Pd(acac)2 adsorbed on α-cristobalite SiO2(101) with 4.9 single silanols per nm², coverage 0.61 per nm², intact
functional: r²SCAN+rVV10
deformation energy of the surface: 0.40 eV
deformation energy of the adsorbate: 0.10 eV
interaction term of the adsorption energy, with adsorbate and surface in their deformed geometries: -2.04 eV
nonlocal dispersion contribution to the adsorption energy: -0.66 eV

SiH2(NHtBu)2 adsorbed on chlorinated monoclinic HfO2(-111), with 2.3 terminal Cl and 6.9 bridging Cl per nm², coverage 0.76 per nm², intact
functional: r²SCAN+rVV10
deformation energy of the surface: 0.01 eV
deformation energy of the adsorbate: 0.09 eV
interaction term of the adsorption energy, with adsorbate and surface in their deformed geometries: -0.76 eV
nonlocal dispersion contribution to the adsorption energy: -0.54 eV